Calculated properties

[MACE-MPA-0+D3(BJ) (machine-learned potential)] Cd3Hg2Se5 (I-4m2): lowest zone-center optical phonon frequency (negative if imaginary) = 11.22 cm^-1
[HSE] tetragonal CaPbSe2 (No. 123): calculated energy band gap = 1.14 eV
[BEEF-vdW] trigonal HfNbPtS6 (No. 156), at the lattice parameters of HfTiPtS6: electronic density of states near the Fermi level (within about 0.2 eV) = 0.284 states/eV per atom
[PBEsol+D3] trigonal CsGeO6I (No. 149): E_f = -1.17 eV per atom
[DFT-LDA] monoclinic carborundum (No. 12), [100] axis strained by -3.6%, remaining dimensions unchanged: calculated minimum vertical band gap = 0.695 eV; vs measured: unstrained SiC (3C, F-43m): smallest direct gap 6.0 eV (298 K)
[HSE] PtAu5 (C2/m), at 8 GPa: volume per atom = 16.4 Å3/atom
[HSE] tetragonal ordered Mg0.5Hg0.5Se (No. 123): volume per atom = 22.2 Å3/atom
[r²SCAN] rhombohedral Hg4SSeTe2 (No. 160): volume per atom = 31.5 Å3/atom